First-principles data

Within DFT-PBEsol, CSi3 (Pmmn, #59) is found to have a density of electronic states g(E) within roughly 0.4 eV on either side of the Fermi level of 0.156 states/eV per atom and an ω_max(Γ) of the simulation cell of 780.4 cm⁻¹.

AgCuIn2Te4 (I-42m, #121) (+2% biaxial strain in the (001) plane, other dimensions held) was studied in PET-OMat-S (machine-learned potential), where its lowest zone-center optical phonon frequency (negative if imaginary) equals 40.00 cm⁻¹.